Simulation summary

At the r²SCAN level, Hf2Pd3Zn (P-3m1) shows a crystallographic density Dx of 12.18 g/cm³, an energy above the convex hull of competing phases of 78 meV/atom, an energy of cohesion of 5.10 eV atom⁻¹ and a total DOS at the Fermi energy of 0.57 per eV per atom.
According to r2SCAN+rVV10, AlCdSbTe (R3m) has a crystallographic density Dx of 5.09 g/cm³, an energy above the convex hull of competing phases of 15 meV/atom and an energy of cohesion of 2.94 eV atom⁻¹.
According to r²SCAN, Ca2Fe2N3 (C2/m) has a crystallographic density Dx of 4.20 g/cm³, an energy above the convex hull of competing phases of 6 meV/atom and an energy of cohesion of 4.71 eV atom⁻¹.
At the r²SCAN level, Ga3IrY2 (P63/mmc) shows a crystallographic density Dx of 8.10 g/cm³, an energy above the convex hull of competing phases of 4 meV/atom, an energy of cohesion of 4.84 eV atom⁻¹ and a total DOS at the Fermi energy of 0.30 per eV per atom.